With DFT-r2SCAN, we obtain for a Ga atom (bonded to 4 O; 3.70 Å from the defect) at an O vacancy holding one H (charge +1; as H on metal; the missing O was bonded to 2 Ga and 1 Zn; nearest metals Ga at 1.7 Å, Zn at 1.8 Å, Ga at 2.8 Å, Zn at 3.4 Å and Ga at 3.7 Å) in low-density non-crystalline InGaZnO$_4$ (mass density 5.24 g/cm³) (remark: such values missed their lab check; a learned potential made the glass; the structure isn't a minimum in HSE06; includes a lasting rearrangement of the glass) a quadrupole coupling C_Q of ⁷¹Ga of -16.7 MHz and a field-gradient asymmetry η of 0.46.